DFT results

Task: estimate the PBE result for LaScAl2O6 (P-3m1).
Answer: energy of formation -3.07 eV/atom

Q: What does SevenNet-l3i5+D3(BJ) (machine-learned potential) give for BaMgSTe (R3m)?
A: The energy of formation is -1.51 eV/atom.

Q: What does PBE give for Ti2S2SeTe (P3m1)?
A: The density of states within about 0.4 eV of the Fermi level is 0.606 states/eV per atom.

Task: estimate the GFN1-xTB (tight binding) result for In2Ga3P4As (Imm2) (+1.6% biaxial strain in the (010) plane).
Answer: energy relative to the unstrained cell 4.905 meV/atom and mean in-plane stress, positive in tension 2.045 GPa

Q: What does PBE give for Ta2Ru2IrCo3 (C2/m) (-1.5% biaxial strain in the (001) plane)?
A: The density of states within about 0.2 eV of the Fermi level is 0.930 states/eV per atom.

Task: estimate the LDA result for InB5N6 (P-6m2) (remark: doubtful: it includes the strain energy of another functional's geometry).
Answer: energy of formation 0.02 eV/atom

Task: estimate the PBE result for Cd4Bi6ICl (C2).
Answer: energy of formation -0.16 eV/atom

Q: What does PET-OMat-S (machine-learned potential) give for SnSiGe2 (P-4m2)?
A: The volume is 25.7 Å³/atom.